Calculated properties

- ordered Cd0.6Mg0.4S0.8Te0.2 [R3m]: TM electron effective mass m* 0.17 m_e
- Ca3SrTaNbO9 [P3m1]: DFT (r2SCAN) electron effective mass m* 0.70 m_e
- LiAgTaNbO6 [R3]: DFT (LDA) electron effective mass m* 1.16 m_e
- Fr2Rb2Cu3AgTe4 [Cm]: HSEsol electron effective mass m* 0.16 m_e